Simulation summary

Formula  Symmetry  Method  Remark  Spin-summed Fermi surface area [Å⁻²]  ⟨vF⟩ [×10⁵ m/s]  DOS at EF [states/(eV atom)]
yttrium cobalt silicide (YCoSi2)  Cmcm  r2SCAN with spin–orbit coupling  not checked against measurements  23.9  5.72  0.430
titanium ruthenium phosphide (TiRuP)  P-62m  r2SCAN with spin–orbit coupling  not checked against measurements; the lattice has imaginary phonons at 295 K in one or more functionals  19.9  2.16  1.02
CaNiIn4  Cmcm  DFT (PBEsol)  not checked against measurements  19.7  8.20  0.353